DFT results

1. low-density non-crystalline InGaZnO4 (mass density 5.53 g/cm³), 24 Zn atoms, defect-free, quenched sample 2: r2SCAN with semicore states (remark: such values missed their lab check; a learned potential made the glass) ⁶⁷Zn C_Q magnitude averaged over all sites 25.8 MHz, average absolute ⁶⁷Zn NQCC (C_Q) across the 15 sites bonded to 4 O atoms 24.0 MHz, average absolute ⁶⁷Zn NQCC (C_Q) across the 7 sites bonded to 5 O atoms 22.5 MHz